Calculated properties

compound; system; method; remark; I-H separation at the saddle point for the dissociating bond [Å]; rigid-slab imaginary frequency at the first-order saddle point, given as a positive number [1/cm]; net QTAIM charge on the adsorbate in the transition state [e]; ZPE correction to the forward barrier [eV]
HI* → H* + I* on CH2CHCH2-precovered Rh(111) (3.0 CH2CHCH2/nm²); 1.01 nm² cell; rev-vdW-DF2; the saddle is mainly another motion than the bond's breaking; 1.99; 93; -0.28; -0.03